formula; space group; case; theory; remark; result
crystalline InGaZnO₄ (R3m) containing 4.9×10²⁰ cm⁻³ of substitutional H on 1% of the O positions; -; Ga and Zn in different layers, q = 0 dopant with periodic images, nearest neighbors 1 Ga and 3 Zn, r2SCAN lattice of the undoped host, no SOC; LAK on r²SCAN geometries; not checked against measurements; free electrons per dopant 1
reactant complex of the gas-phase protolysis Rh(cod)Cp + HBr → Rh(cod)Br + CpH; -; "singlet; cod: 1,5-cyclooctadiene"; PBE0-D3(BJ)//ωB97X-D3(BJ); not checked against measurements; relative enthalpy ΔH at 298 K (isolated reactants taken as zero) -30.6 kJ mol⁻¹
the reaction WOCl4* + H* → WOCl3* + HCl* on Si-terminated tetragonal WSi2(112) precovered with 7.2 H per nm²; -; 1.24 nm² cell; rev-vdW-DF2; "the barrier may be too high, as the path starts above the reactants' lowest state; the layer rearranges into a higher form than its reference, and a lower one may exist; the barrier may be too low, as DFT didn't follow the whole path; DFT didn't follow the whole path; further bonds break past the saddle"; "W-Cl bond length in the transition state (breaking bond) 2.59 Å; d_TS(Cl-H), forming bond 1.51 Å; abs(ν_imag) at the TS, rigid slab 302 1/cm; net Bader charge on the adsorbate in the activated complex -0.76 e; ZPE correction to the forward barrier -0.12 eV"
Al(111) (clean surface); -; ordered monolayer of the thiol C8H18S (R-SH → RS* + ½ H2, R = octyl), packing density 4.15 molecules/nm², 2 per supercell; optB88-vdW on rev-vdW-DF2 geometries; "not checked against measurements; noisy by about 0.05 eV"; work function of the bare surface 4.21 eV
aqueous reaction Si(NHSiH₃)₂(NH₂)-NH₂ + F⁻ + NH₄⁺ (Si–N cleavage, silicon nitride cluster model); -; microsolvated by 3 additional H2O, c(preassociated etchant) = 1 mol/L, associative path; ωB97M-V/C-PCM//B3LYP-D4; this method missed its lab check; "ΔG_RC relative to isolated reactants (T = 25 °C) 25.8 kJ mol⁻¹; first transition-state free energy referenced to the reactants at infinite separation (silicon–fluorine bond formation, 25 °C) 53.4 kJ mol⁻¹; free-energy difference at 25 °C (first intermediate, an adduct, minus separated reactants) -12.1 kJ mol⁻¹; second-intermediate free energy referenced to the free reactants (adduct, 25 °C) -10.9 kJ mol⁻¹; G(TS2) − G(separated reactants) for the Si–N bond-breaking step at 25 °C 11.1 kJ mol⁻¹; Gibbs energy ΔG of the post-reactive complex relative to the reactants at infinite separation (25 °C) -60.5 kJ mol⁻¹"
hydroxylated monoclinic HfO2(-111), with 2.3 terminal OH and 2.3 bridging OH per nm²; -; "band of the Hf-Cl stretch of Cl bonded to Hf (mixed with the skeletal bend at Hf bonded to two Cl and three O; 2 modes per cell) at the reacting site before the step (O)2HfCl2* + H2O → (O)2HfCl(OH)* + HCl (earlier: HfCl4 binds at O-H and loses Cl as HCl, then the grafted group loses Cl as HCl to another O-H), 1.3 nm² cell"; rev-vdW-DF2; "such values missed their lab check in r2SCAN+rVV10; less sure, as it couples to atoms that were held"; ω_harm (intensity-weighted mean) 373 1/cm
initially bare cubic TaN(100), then modified (added F: 2.6 per nm²); -; recoil ejection of F from the surface, one trajectory with 6.326 eV imparted along the outward normal to the topmost atom, F, held to the surface by 1 F-Ta bond, 0.77 nm² surface cell at 0 K; r²SCAN molecular dynamics; the fragment may still share charge with the slab where its flight was stopped; "kinetic energy of the fluorine atom's motion normal to the surface at 6.99 fs into the trajectory 5.00 eV; kinetic energy of the fluorine atom's motion normal to the surface at 15.15 fs into the trajectory 3.49 eV; kinetic energy of the fluorine atom's motion normal to the surface at 23.18 fs into the trajectory 2.60 eV; kinetic energy of the fluorine atom's motion normal to the surface at 34.36 fs into the trajectory 1.98 eV; kinetic energy of the fluorine atom's motion normal to the surface at 46.91 fs into the trajectory 1.65 eV"
GaN; -; Ca_{Ga}-P_{N} complex, total spin moment of 0 μB in the +1 charge state and 1 μB in the 0 charge state, with a metastable structure in the 0 charge state; HSE06 + one-dimensional multiphonon theory; "a lower electronic state was found; the carrier changes its orbital on the way; one vibration describes it poorly; such values missed their lab check badly, and real capture can be far faster"; "direct multiphonon hole capture cross-section at room temperature, charge state 0 3.9e-17 cm²; direct multiphonon hole capture cross-section at 150 K, charge state 0 1e-19 cm²; direct multiphonon hole capture cross-section at 450 K, charge state 0 3.1e-16 cm²; hole capture coefficient C_p at room temperature by direct multiphonon capture, initial charge state 0 4e-10 cm³/s; thermal activation energy of σ_p near 300 K, hole capture by the defect in charge state 0 0.16 eV"
4H-SiC; -; Ti_{Si}-Nᵢ complex, 4H polytype, charge +2, spin 1/2, on the quasi-cubic site of Si, about Cs symmetry, nucleus: Si with 4 C at 1.84 to 1.90 Å, 2.69 Å from the atom with the most spin, mean of 2 alike; HSE06; -; "integrated spin magnetization in the atom's Voronoi volume 0.060 electrons; site-projected net spin of s character (PAW sphere) 0.007 electrons; net p-electron spin within the atom's projector augmented-wave sphere 0.039 electrons; d-orbital spin population in the atom's PAW sphere 0.008 electrons"
CoSi₂; Fm-3m, cubic; interstitial vanadium atom; r²SCAN; not checked against measurements; heat of solution of V from bulk vanadium -0.94 eV
elementary step cyclo[CH₂CH₂CH₂CH₂CH₂CH₂CH₂CH₂]* → cyclo[CH₂CH₂CH₂CH₂CH₂CH₂CH₂CH]* + H* on the Ir(100) surface; -; -; optB88-vdW//rev-vdW-DF2; the same calculation in rev-vdW-DF2 missed its lab check; "intrinsic activation energy of the surface step, from the adsorbed reactant 0.50 eV; transition-state energy referenced to the vapor-phase reactant -0.47 eV"
amorphous Ga-Zn mixed oxide with a molar Ga-to-Zn ratio of 1:2; -; "Zn atom (with a share of the trapped electrons; neighbours O at 2.00, 2.01 and 2.03 Å; nearest metal Zn at 2.53 Å; 4.54 Å from the defect) at interstitial H (charge -1; as a hydroxyl; nearest metals Zn at 2.4 Å, Ga at 2.6 Å, Zn at 2.6 Å, Ga at 2.6 Å and Zn at 3.0 Å)"; HSE06 ΔSCF on r²SCAN geometries; "not checked against measurements; a learned potential made the glass; metals trap two of the electrons, and in HSE06 such forms are almost never as stable as charge +1; without the cell's charged background, about 0.2 eV higher per unit of positive charge"; Zn 2p BE shift vs. mean Zn BE of the defect-free film -0.42 eV
*CH₂OH → *CHOH + *H on NiAl(100) (Al-terminated); -; -; harmonic transition-state theory on r²SCAN+rVV10//rev-vdW-DF2; the same calculation in rev-vdW-DF2 missed its lab check on barriers; "log₁₀ of the forward rate constant k_f (s⁻¹) at 200 °C -3.0; log₁₀ of the forward rate constant k_f (s⁻¹) at 300 °C -0.1; log₁₀ of the forward rate constant k_f (s⁻¹) at 400 °C 1.9; log10(k_rev/s⁻¹) at 300 °C, per site at unit coverages 1.8"
adsorbate-free Ge(100) with buckled Ge-Ge dimers in a p(2×2) arrangement; -; "C atom (in CH3In; bonded to 3 H and In) of the adsorbed product of the step InMe2* → InMe* + Me* (earlier: InMe3 dissociates at its bond to Me), θ = 0.78 nm⁻²"; PBEsol ΔSCF on r²SCAN+rVV10 geometries; "not checked against measurements; the product may have lower forms"; chemical shift ΔE_b of the C 1s core level relative to C with 3 H and one In as bonded neighbours in an isolated In(CH3)3 molecule -1.22 eV
amorphous In-Ga mixed oxide with a molar In-to-Ga ratio of 3:1; -; "O atom (bonded to 4 In; to 5 In without the defect; 2.74 Å from the defect) at an O vacancy holding one H (charge +1; as H on metal; the missing O was bonded to 3 In and 1 Ga; nearest metals Ga at 1.8 Å, In at 2.2 Å, In at 2.3 Å, In at 2.8 Å and Ga at 3.4 Å)"; LAK on r²SCAN geometries; "such values missed their lab check; a learned potential made the glass"; ¹⁷O quadrupolar coupling constant C_Q -1.83 MHz
CH₃OH* → CH₂OH* + H* on Rh(111) already carrying 11.9 × 10¹⁴ O adatoms/cm²; -; supercell area of 1.01 nm²; harmonic transition-state theory on RPBE//rev-vdW-DF2; the barrier may be too high, as the path starts above the reactants' lowest state; "log₁₀ of the forward rate constant k_f (s⁻¹) at 200 °C 1.4; log₁₀ of the forward rate constant k_f (s⁻¹) at 300 °C 3.4; log₁₀ of the forward rate constant k_f (s⁻¹) at 400 °C 4.9"